DFT results

Within HSE06, trigonal SrMg₂H₆ [No. 162] is found to have a computed bandgap energy of 3.99 eV. monoclinic KCdFBrCl [No. 6] was studied in HSE06, where its computed bandgap energy equals 4.62 eV.